Computed values

PBEsol run on L12 MnPt₃(311) slab, 3.5 Å thick finished: work function = 5.0 eV
r2SCAN run on BaMgAu₂, film with its surfaces parallel to the (112̄0) planes, around 14 Å in thickness, indices relative to the ordered structure's axes finished: work function = 3.1 eV